First-principles data

Task: estimate the OFR2 result for Rh₂Pt₇ [P3̄1m, No. 162].
Answer: density of states within about 0.4 eV of the Fermi level 1.586 states/eV per atom

Q: What does DFT-LDA give for Ba₂AuP(110) [Fm3̄m, No. 225] (16.5 Å film)?
A: The calculated band gap is 0.41 eV.

Task: estimate the DFT (r2SCAN) result for Fe substituting for Mn (site 2 of 4) in Nb3WMn8 [P3m1] (1 in 24) (remark: doubtful).
Answer: density of states within about 0.4 eV of the Fermi level 0.956 states/eV per atom, spin polarisation near the Fermi level 1.34 %, net spin moment of the cell 28.9 μB and largest spin moment on one atom 2.781 μB

Q: What does hybrid DFT (HSE06) give for B2 ScAl [Pm3̄m, No. 221]?
A: The calculated band gap is 0.00 eV.

Task: estimate the HSE06+D3(BJ) result for rhodium substituting for silicon (site 2 of 2) in SiSe₂ [P2₁/c, No. 14] (1 in 8).
Answer: substitution energy 1.93 eV

Task: estimate the HSEsol result for B2 ScAu(110) (9.5 Å film).
Answer: work function 3.87 eV

Q: What does r2SCAN+SOC give for HfTi₂N₄ [Cmcm, No. 63]?
A: The density of states within about 0.4 eV of the Fermi level is 0.069 states/eV per atom.

Q: What does hybrid DFT (HSE06) give for TiNbWAl(110) [F4̄3m, No. 216] (9.0 Å film) (remark: doubtful: it includes the strain energy of another functional's geometry)?
A: The surface energy is 2.42 J/m2.

Q: What does DFT (PBEsol) give for ordered Cs₀.₅Rb₀.₅CaBi [P4mm, No. 99]?
A: The elastic constant C44 is 5.49 GPa, the Poisson's ratio (Hill average) is 0.283, the longitudinal speed of sound in a polycrystal is 2.486 km/s, the transverse speed of sound in a polycrystal is 1.367 km/s and the elastic Debye temperature is 129.7 K.

Q: What does PBEsol+DMFT give for a neutral platinum monovacancy in PtPd₂Ni₅ [Pmm2, No. 25] (32-atom cell)?
A: The largest lasting moment of a d shell in the paramagnet is 0.640 μB and the largest instantaneous moment of a d shell is 1.064 μB.

Task: estimate the DFT (r2SCAN) result for the (10-11) surface of Rh3Al4 [R-3m] (10.7 Å film).
Answer: density of states within about 0.2 eV of the Fermi level 0.458 states/eV per atom

Task: estimate the DFT (PBEsol) result for a neutral Ni-on-Pd antisite in VPdNi6 [P4/mmm] (32-atom cell).
Answer: density of states within about 0.4 eV of the Fermi level 1.405 states/eV per atom, spin polarisation near the Fermi level -9.71 %, net spin moment of the cell 2.164 μB and largest spin moment on one atom 0.258 μB

Task: estimate the r2SCAN+rVV10 result for Rb₂CrCl₄(100) [I4/mmm, No. 139] (9.9 Å film).
Answer: density of states within about 0.2 eV of the Fermi level 0.133 states/eV per atom, spin polarisation near the Fermi level 100 % and largest spin moment on one atom 3.877 μB

Task: estimate the hybrid DFT (HSE06) result for the (110) surface of TiTa2NbC4 [P4mm] (8.8 Å film) (remark: doubtful).
Answer: work function 3.49 eV

Q: What does DFT (PBEsol) give for CsRbAuP [Ama2]?
A: The mean electron effective mass is 0.43 m_e.

Q: What does DFT (r2SCAN) give for platinum substituting for palladium in ErPdCu₄ [F4̄3m, No. 216] (1 in 4) (remark: doubtful: the cells may be in different spin or electronic states, so their differences needn't come from the stated change)?
A: The density of states within about 0.4 eV of the Fermi level is 0.862 states/eV per atom, the spin polarisation near the Fermi level is -48.00 %, the net spin moment of the cell is 11.09 μB and the largest spin moment on one atom is 2.739 μB.